Calculated properties

Within r2SCAN+rVV10, GaAlSi₂As₂(112̄0) surface in P6₃mc is found to have an ionization potential of 5.3 eV. K₅CuO₄(010) surface in P2₁/c was studied in r2SCAN+U, where its ionization potential equals 1.0 eV.